DFT results

Crystal  Space group  Theory  Electron effective mass [m0]
Ge1 O6 Si1 Sn1  No. 149  optB88-vdW  0.24